First-principles data

The etch step Cl2(g) → Cl (held as an anion, near the surface but with no covalent bond to it) + Cl (on its neighbour Si and the site's own Si), with the surface's Si-Si (the named bond) parted (the first reaction of Cl2 near the Si-Si back bond of (*Si)2SiCl2; once the site has reacted with 1 Cl2) on Si(111) with one Cl on each top Si atom (1.15 nm² cell) was studied in transition-state theory on HSE06-D3(BJ)//r2SCAN+rVV10 (remark: r2SCAN+rVV10 missed its lab check on barriers; an adsorbed atom starts beneath the surface; another bond may react more easily; includes the strain of a crowded layer), where its log10(rate/s⁻¹) per free site, from the gas at 1 Torr and 25 °C equals -17.8, its log10(rate/s⁻¹) per free site, from the gas at 1 Torr and 250 °C equals -9.0, its log10(rate/s⁻¹) per free site, from the gas at 1 Torr and 600 °C equals -4.2, its common logarithm of the elementary-step rate constant in s⁻¹ at 25 °C, referenced to the adsorbed state equals -11.3 and its common logarithm of the elementary-step rate constant in s⁻¹ at 250 °C, referenced to the adsorbed state equals -1.4.